First-principles data

- single Mo atom adsorbed on the Ir(111) surface at a biaxial tensile strain of 3%: r²SCAN+rVV10 (remark: the program warned about an electronic state) d_min(adatom–Ir) at the saddle point of the lowest-energy hopping path 2.27 Å, saddle-point height over the outermost atom of the clean surface, lowest-energy hopping path 1.59 Å, Bader charge at the transition state of the lowest-barrier hop 0.82 e, Hirshfeld spin moment (absolute value) of the diffusing adatom at the top of the lowest hopping barrier 0.00 μB